{"compound": "gas-phase ligand exchange between IrH(CO)₄ and Zn(C₂H₅)₂ to form Ir(C₂H₅)(CO)₄ and ZnH(C₂H₅)", "method": "ωB97X-D3(BJ)", "Ir-H distance (reacting bond in the first reactant) [Å]": 1.62, "Ir-H Mayer bond order (reacting bond in the first reactant)": 0.76, "Hirshfeld charge on the Ir in the first reactant [e]": -0.02, "Zn-C distance (reacting bond in the second reactant) [Å]": 1.96, "Zn-C Mayer bond order (reacting bond in the second reactant)": 0.97, "Hirshfeld charge on the Zn in the second reactant [e]": 0.48}
{"compound": "the aqueous cleavage of the Si-O bond of Si(OH)F2-OSiH3 (a cluster model of SiO2) by F⁻", "system": "4 further explicit waters, etchant at 1 mol/L, associative path", "method": "LC-ωPBE-D3(BJ)/SMD//B3LYP-D4", "remark": "this method missed its lab check", "Gibbs energy of the fourth intermediate relative to the separated reactants (adduct, 25 °C) [kJ/mol]": 31.6, "Gibbs energy of the fifth transition state relative to the separated reactants (Si-O breaks, 25 °C) [kJ/mol]": 34.8, "Gibbs energy of the product complex relative to the separated reactants (25 °C) [kJ/mol]": -3.1}